Calculated properties

[HSE06 hybrid DFT] H_i near the SiO₂/Si₀.₅Ge₀.₅(001) interface, Si₀.₅Ge₀.₅ coherently strained to Si, 4.0 Å deep in Si₀.₅Ge₀.₅ from interface 2, bonded to 2 Si in the +1 charge state and to 1 Si in the -1 state (remark: one site in one model; its depth differs with its charge; this method missed its lab check): ε(+1/-1) − E_VBM, Si₀.₅Ge₀.₅ = 0.35 eV, trap level (+1/-1) below EC of Si₀.₅Ge₀.₅ = 0.39 eV, +1/-1 CTL referenced to the VBM of amorphous SiO₂ = 5.04 eV, thermodynamic transition level (+1/-1), energy below the conduction band minimum of amorphous SiO₂ = 2.43 eV